Crystal	Space group	Case	Method	Ionization energy [eV]	observed
rock-salt CsCl(001) slab	-	d_slab = 10.3 Å	PBEsol+D3(BJ)	5.81	CsCl (Pm-3m): ionisation energy = 7.71 eV (photoelectric threshold)
Si3H	-	isolated sheet	HSE06@PBE	4.97	-
YScInN3	I4mm	(110) surface, 9.3 Å film	PBEsol	3.74	-
Al4GaP5(100) slab	I-4	d_slab = 13.1 Å	r2SCAN	5.79	-
AlGaAs2(11-20) slab	R3m	d_slab = 10.0 Å	PBEsol	5.13	-
HfZnO3(11-20) slab	R3c	d_slab = 5.3 Å	PBE	6.27	-
MgZnSe2	-	(11-20) film, about 8 Å thick, with O for the outermost Se	PBEsol	5.69	-
WSSe	P-3m1	isolated sheet, 4-layer-thick film	HSE06@PBE	4.62	-